Calculated properties

According to PBEsol, CdSnO3 (C2/m, #12) (-1% biaxial strain in the (010) plane) (remark: doubtful) has a hole effective mass m_h* harmonically averaged over directions of 2.550 m_0.